Simulation summary

* InPrLa2SbAs2 (space group P4/nmm): r2SCAN (remark: 4f moments left out) magnetic moment 0.00 μB per atom
* AgHgOF (space group Cmcm): r2SCAN+rVV10 magnetic moment 0.00 μB per atom
* TcBa2O5 (space group Pnma): r2SCAN magnetic moment 0.00 μB per atom
* Zr3C (space group R-3m): r2SCAN magnetic moment 0.00 μB per atom